DFT results

formula; symmetry; measured; theory; result
KBiTi2O6; Imm2; K0.5Bi0.5TiO3 (alloy, tetragonal, P4mm): density 5.77 g/cm³ (ceramic, 298 K, X-ray density, powder XRD Rietveld); r2SCAN; "crystallographic density Dx 5.25 g/cm^3; cohesion energy 5.37 eV/atom"
indium bismuthide; F-43m; -; r2SCAN; formation energy from the elements -0.09 eV/atom
MoCoB; P-62m; -; r2SCAN; "largest site-resolved magnetic moment 1.11 μB; net magnetization 0.00 T; absolute spin polarisation at the Fermi level 0.0 %; lowest energy among non-FM spin configurations, referenced to FM -25 meV per magnetic atom"
lithium manganese silicate; I-42m; -; r²SCAN+U; "crystallographic density Dx 3.21 g/cm^3; energy relative to the most stable decomposition products 17 meV atom⁻¹"
InAl2P3; Cmc21; -; HSEsol; magnetic moment 0.00 μB/atom
YPtSi; Pnma; -; PBEsol; V/N 18.2 Å³/atom
BeAl2S4; Pnma; -; DD-RSH-CAM; computed energy gap 4.27 eV
lithium aluminum selenide; P212121; -; r2SCAN; V/N 23.9 Å³/atom
LiBePO4; Pc; -; GW (G0W0@r²SCAN); computed energy gap 10.25 eV
TiCl2F; P42/mmc; -; r²SCAN+U; computed energy gap 1.67 eV
CdZnS2; Pna21; -; r2SCAN; clamped-ion permittivity ε∞ computed with the r2SCAN functional 5.44
LiAgS; Fddd; -; r2SCAN; formation energy from the elements -0.82 eV/atom